At the PET-OMat-S (machine-learned potential) level, a (100)-oriented TiNi₂Al₅ surface (I4/mmm, no. 139) (t_film = 5.9 Å) shows a surface energy of 1.67 J/m². According to HSE06, a (010)-oriented In₄NP₂As surface (Cm, no. 8) (t_film = 4.0 Å) has a computed smallest direct gap of 2.504 eV. According to r2SCAN+D3(BJ), the neutral magnesium vacancy (V_Mg) in Ba₂MgSeO₆ (Fm-3m, no. 225) (40 atoms per supercell) (remark: doubtful: the moment doesn't fit the electron count, so bands are partly filled on this k-mesh) has a net spin moment of the cell of 1.55 μB and a largest spin moment on one atom of 0.100 μB. At the PBEsol level, ZrNbCN (P4mm) shows a formation energy of -1.17 eV per atom. According to PBEsol, MgHfNi₄ (F-43m, no. 216) has a density of states within about 0.4 eV of the Fermi level of 0.761 states/eV per atom. At the r²SCAN level, VMoRu (P4/nmm, no. 129) shows a density of states within about 0.4 eV of the Fermi level of 0.699 states/eV per atom. According to r²SCAN, K₂Li₂RhO₄ (C2/m, no. 12) has a formation energy of -1.54 eV per atom. According to HISS, a (100)-oriented CaAl₄ surface (I4/mmm, no. 139) (t_film = 4.3 Å) has a computed band gap of 0.00 eV. At the r²SCAN level, Sr₂FePbO₆ (P2₁/c, no. 14) (remark: not the ground state) shows a lattice constant a of 5.682 Å, a lattice constant b of 5.777 Å and a lattice constant c of 9.788 Å. According to rVV10, ZrTiSe₃Te (P3m1, no. 156) (remark: doubtful) has a density of states within about 0.4 eV of the Fermi level of 0.328 states/eV per atom. According to r²SCAN, a neutral vanadium-on-chromium antisite defect in V₄Cr₂Mn₃ (P-3m1, no. 164) (36 atoms per supercell, pure elements as reference) has a formation energy of -0.31 eV. According to HSE06, the neutral indium vacancy (V_In) (site 2 of 2) in Sc₅In₃N₈ (P2/m, no. 10) (32 atoms per supercell, pure elements as reference) (remark: doubtful: it includes the strain energy of another functional's geometry) has a formation energy of 6.49 eV. At the HISS level, a (010)-oriented TiGeN₂O surface (Cc, no. 9) (t_film = 6.0 Å) shows a computed band gap of 3.79 eV. According to PBEsol, Au substituting for Hg (site 1 of 2) in MgCd3Hg2S6 (Cm) (1 in 6) (remark: doubtful: the moment doesn't fit the electron count, so bands are partly filled on this k-mesh) has a net spin moment of the cell of 0.793 μB and a largest spin moment on one atom of 0.169 μB. According to r²SCAN, Zr2AsN (P4/mmm) has a volume of 16.5 Å³ per atom. According to HSE06, Nb₂Mo₈CuPtAl₄ (Cm, no. 8) has a density of states within about 0.4 eV of the Fermi level of 0.420 states/eV per atom. According to r²SCAN, In₈GaSn₆ (R-3, no. 148) (remark: doubtful: it relaxed to a cell whose proportions differ from the given one's by over 8%) has a lowest optical phonon at the zone centre (negative if imaginary) of -41.25 cm⁻¹. At the PBEsol level, the (10-10) surface of HfCrP (P-62m) (5.7 Å film) shows a work function of 3.98 eV. According to PET-OMat-S (machine-learned potential), VSn (I4/mmm, no. 139) has a volume of 19.5 Å³ per atom. At the PET-MAD-S 1.6+D3(BJ) (machine-learned potential) level, the (010) surface of Be2Zn3SSe4 (Cm) (7.6 Å film) shows a surface energy of 0.59 J/m². According to AM05+SOC, Sc₄ZrTaCo₆ (I4/mmm, no. 139) has a magnetic moment of 0.21 μB per atom. According to SevenNet-l3i5 (machine-learned potential), CsNaHgTe2 (I-4m2) has a lowest optical phonon at the zone centre (negative if imaginary) of 32.09 cm⁻¹. At the r2SCAN+D3(BJ) level, a freestanding sheet of Sc₃CF₃ (R-3, no. 148) (number of layers: 1) shows a density of states within about 0.2 eV of the Fermi level of 0.408 states/eV per atom. At the rev-vdW-DF2 level, the neutral arsenic vacancy (V_As) in BaAs₂Te₂Se₆ (P-1, no. 2) (33 atoms per supercell, pure elements as reference) (remark: doubtful: it includes the strain energy of another functional's geometry) shows a formation energy of 0.97 eV.